Compound & Symmetry & Method & Result \\
\hline
CuNiPdSe4 (copper nickel palladium selenide) & Imma, #74 & r2SCAN meta-GGA & magnitude of the Ni quadrupole coupling constant 8.00 MHz; highest pure quadrupole resonance frequency of nickel 4.04 MHz \\
Sc5Te2 (scandium telluride) & Cmcm, #63 & r2SCAN meta-GGA & volume 23 Å³ per atom \\